DFT results

With DFT (r2SCAN), we obtain for CoTa₂ (space group I4/mcm, no. 140) a reflectance (450 nm) of 55 %, a reflectance (550 nm) of 57 %, a reflectance (633 nm) of 60 % and a reflectance (650 nm) of 60 %.
With DFT (r2SCAN), we obtain for CoGeRhTi (space group F4̄3m, no. 216) a reflectance (450 nm) of 51 %, a reflectance (550 nm) of 55 %, a reflectance (633 nm) of 50 % and a reflectance (650 nm) of 49 %.
With DFT (r2SCAN), we obtain for Y6RuPd5 (space group Cmmm) a reflectance (450 nm) of 42 %, a reflectance (550 nm) of 48 %, a reflectance (633 nm) of 54 % and a reflectance (650 nm) of 55 %.
Calculations on cubic perovskite BaNbO3 (space group Pm-3m) with DFT (r2SCAN) yield a reflectance (450 nm) of 7 %, a reflectance (550 nm) of 1 %, a reflectance (633 nm) of 74 % and a reflectance (650 nm) of 79 %.
With DFT (r2SCAN), we obtain for W3PdB3 (space group Cmcm) a reflectance (450 nm) of 54 %, a reflectance (550 nm) of 56 %, a reflectance (633 nm) of 55 % and a reflectance (650 nm) of 55 %.
Calculations on Sr2Zn6Sn3 (space group P-62m) with DFT (r2SCAN) yield a reflectance (450 nm) of 60 %, a reflectance (550 nm) of 57 %, a reflectance (633 nm) of 50 % and a reflectance (650 nm) of 49 %.
Calculations on Lu₃Pt₄ (space group R3̄, no. 148) with DFT (r2SCAN) yield a reflectance (450 nm) of 49 %, a reflectance (550 nm) of 55 %, a reflectance (633 nm) of 55 % and a reflectance (650 nm) of 56 %.
Calculations on In2Ga5 (space group C2/m) with DFT (r2SCAN) yield a reflectance (450 nm) of 84 %, a reflectance (550 nm) of 84 %, a reflectance (633 nm) of 83 % and a reflectance (650 nm) of 83 %.
With DFT (r2SCAN), we obtain for Pt₂YZn₄ (space group P4₂/mnm, no. 136) a reflectance (450 nm) of 48 %, a reflectance (550 nm) of 60 %, a reflectance (633 nm) of 65 % and a reflectance (650 nm) of 64 %.
Calculations on Ca2Ni6SiB (space group R-3m) with DFT (r2SCAN) yield a reflectance (450 nm) of 50 %, a reflectance (550 nm) of 57 %, a reflectance (633 nm) of 59 % and a reflectance (650 nm) of 59 %.
Calculations on Ag₃STe₂ (space group Cmcm, no. 63) with r²SCAN+rVV10 yield a reflectance (450 nm) of 23 %, a reflectance (550 nm) of 28 %, a reflectance (633 nm) of 24 % and a reflectance (650 nm) of 24 %.
With DFT (r2SCAN), we obtain for CCoSc₂Zn (space group P4/mmm, no. 123) a reflectance (450 nm) of 51 %, a reflectance (550 nm) of 45 %, a reflectance (633 nm) of 41 % and a reflectance (650 nm) of 42 %.
With DFT (r2SCAN), we obtain for GeIn₂Pd₅ (space group Pbam, no. 55) a reflectance (450 nm) of 47 %, a reflectance (550 nm) of 54 %, a reflectance (633 nm) of 57 % and a reflectance (650 nm) of 57 %.
With r²SCAN+rVV10, we obtain for CaLaBi6 (space group P4/mmm) a reflectance (450 nm) of 66 %, a reflectance (550 nm) of 69 %, a reflectance (633 nm) of 73 % and a reflectance (650 nm) of 73 %.
Calculations on AgPt₄ (space group R3̄m, no. 166) with DFT (r2SCAN) yield a reflectance (450 nm) of 66 %, a reflectance (550 nm) of 71 %, a reflectance (633 nm) of 74 % and a reflectance (650 nm) of 75 %.
With DFT (r2SCAN), we obtain for La₂Mg₆Sn₃ (space group P6̄2m, no. 189) a reflectance (450 nm) of 61 %, a reflectance (550 nm) of 54 %, a reflectance (633 nm) of 64 % and a reflectance (650 nm) of 64 %.
Calculations on Pd3Ag2Au (space group P21/m) with DFT (r2SCAN) yield a reflectance (450 nm) of 52 %, a reflectance (550 nm) of 57 %, a reflectance (633 nm) of 61 % and a reflectance (650 nm) of 61 %.
With DFT (r2SCAN), we obtain for La₇Sn (space group Fm3̄m, no. 225) a reflectance (450 nm) of 65 %, a reflectance (550 nm) of 71 %, a reflectance (633 nm) of 67 % and a reflectance (650 nm) of 67 %.
Calculations on Co₆Si₆Y (space group P6/mmm, no. 191) with DFT (r2SCAN) yield a reflectance (450 nm) of 47 %, a reflectance (550 nm) of 32 %, a reflectance (633 nm) of 42 % and a reflectance (650 nm) of 46 %.
Calculations on Ga₆Hf₄Ir₇ (space group Im3̄m, no. 229) with DFT (r2SCAN) yield a reflectance (450 nm) of 57 %, a reflectance (550 nm) of 54 %, a reflectance (633 nm) of 52 % and a reflectance (650 nm) of 50 %.
With DFT (r2SCAN), we obtain for RhSi₃Tb₂ (space group P6₃/mmc, no. 194) a reflectance (450 nm) of 45 %, a reflectance (550 nm) of 49 %, a reflectance (633 nm) of 51 % and a reflectance (650 nm) of 51 %.
Calculations on Ba₂IrPd₃Sn₄ (space group P4̄m2, no. 115) with DFT (r2SCAN) yield a reflectance (450 nm) of 40 %, a reflectance (550 nm) of 58 %, a reflectance (633 nm) of 60 % and a reflectance (650 nm) of 61 %.
With DFT (r2SCAN), we obtain for Rh₅Sc (space group Cmmm, no. 65) a reflectance (450 nm) of 67 %, a reflectance (550 nm) of 69 %, a reflectance (633 nm) of 72 % and a reflectance (650 nm) of 72 %.
Calculations on Sr3In8Ga3 (space group Immm) with DFT (r2SCAN) yield a reflectance (450 nm) of 68 %, a reflectance (550 nm) of 67 %, a reflectance (633 nm) of 62 % and a reflectance (650 nm) of 62 %.
Calculations on NPdTi₂ (space group Cmcm, no. 63) with DFT (r2SCAN) yield a reflectance (450 nm) of 53 %, a reflectance (550 nm) of 54 %, a reflectance (633 nm) of 55 % and a reflectance (650 nm) of 56 %.
With DFT (r2SCAN), we obtain for CuGaSc₂ (space group Fm3̄m, no. 225) a reflectance (450 nm) of 40 %, a reflectance (550 nm) of 47 %, a reflectance (633 nm) of 47 % and a reflectance (650 nm) of 49 %.
Calculations on AlGa₄Pd₃Y₂ (space group P4̄m2, no. 115) with DFT (r2SCAN) yield a reflectance (450 nm) of 42 %, a reflectance (550 nm) of 54 %, a reflectance (633 nm) of 64 % and a reflectance (650 nm) of 64 %.
With DFT (r2SCAN), we obtain for Ba6O5F (space group C2/m) a reflectance (450 nm) of 7 %, a reflectance (550 nm) of 3 %, a reflectance (633 nm) of 1 % and a reflectance (650 nm) of 1 %.
With DFT (r2SCAN), we obtain for BaSn₂Zn₂ (space group P4/nmm, no. 129) a reflectance (450 nm) of 59 %, a reflectance (550 nm) of 56 %, a reflectance (633 nm) of 52 % and a reflectance (650 nm) of 51 %.
With r²SCAN+rVV10, we obtain for Ba₄GeI₂S (space group P2/m, no. 10) a reflectance (450 nm) of 20 %, a reflectance (550 nm) of 22 %, a reflectance (633 nm) of 21 % and a reflectance (650 nm) of 21 %.
With DFT (r2SCAN), we obtain for LiPb₂S₄Sb (space group Imma, no. 74) a reflectance (450 nm) of 46 %, a reflectance (550 nm) of 49 %, a reflectance (633 nm) of 46 % and a reflectance (650 nm) of 46 %.
Calculations on Pd₈Ru (space group I4/mmm, no. 139) with DFT (r2SCAN) yield a reflectance (450 nm) of 69 %, a reflectance (550 nm) of 71 %, a reflectance (633 nm) of 73 % and a reflectance (650 nm) of 74 %.